Computed values

Task: estimate the r²SCAN result for orthorhombic Hf₂ScZn₂ (Cmcm, orthorhombic).
Answer: maximum ρλ over the transport axes 75.5 ×10⁻¹⁶ Ω m²

Task: estimate the r²SCAN result for Mg2Rh5GaSi2 (P4/mbm).
Answer: mean atomic volume 15 A^3/atom